Calculated properties

We ran HSE06 ΔSCF on r2SCAN+rVV10 geometries on a surface Hf atom (bonded to 6 O, and to O of the adsorbate; 1.8 Å below the adsorbate-free surface's top heavy atom) beside intact adsorbed EtCOOH on hydroxylated monoclinic HfO2(-111), with 2.3 terminal OH and 2.3 bridging OH per nm² (coverage 0.76 per nm²) (remark: its lab check passed, but had no case like this; its calibration, in a metal, may not carry over; at best metastable, as a reacted form is lower; less sure for a transition metal in a compound) and found that its binding energy Eb of the hafnium 4f7/2 level with respect to the vacuum level of the surface without adsorbates (calibrated to one measured line) is 21.53 eV.